Computed values

| formula | space group | theory | volume [Å^3/atom] |
|---|---|---|---|
| manganese hexafluorotitanate (MnTiF₆) | No. 148 | r2SCAN+U | 13.9 |